According to HSE06, delafossite AgAlO₂ (space group R-3m) (under uniaxial strain of -1.5% in the [11-20] direction) has a calculated minimum vertical band gap of 4.129 eV, a median optical excitation energy of 6.884 eV, a ΔE vs. the undeformed cell of 2.441 meV per atom and a σ (uniaxial, tension positive) of -4.441 GPa.

According to r²SCAN, Y3AlO6 (space group Cmc21) (at 9 GPa) has a calculated minimum vertical band gap of 5.261 eV.

According to PBEsol, As4 Cu2 Mg2 Sr3 (space group P-3m1) has a calculated minimum vertical band gap of 0.481 eV.

According to r²SCAN, Au1 F6 V1 (space group R-3) (in the unit cell of AgVF₆) has a calculated minimum vertical band gap of 0.817 eV.

According to r²SCAN-L, Au2 Ca1 Se4 (space group I4₁/a) (pressure: 1 GPa) has a calculated minimum vertical band gap of 0.432 eV.

At the HLE17 level, Cl2 Hg1 (space group Pnma) (biaxially strained by +3% in the (100) plane) shows a calculated minimum vertical band gap of 3.663 eV. In experiments on unstrained Cl2 Hg1 (Pnma), the band gap is 4.4 eV.

According to r²SCAN+D3(BJ), C₆H₁₂N₂O₄ (space group P-1) (pressure: 4 GPa) (remark: doubtful: the cell isn't fully relaxed) has a calculated minimum vertical band gap of 3.501 eV.

At the HSE06 level, Br1 I1 K2 O8 (space group I-4m2) shows a calculated minimum vertical band gap of 4.616 eV.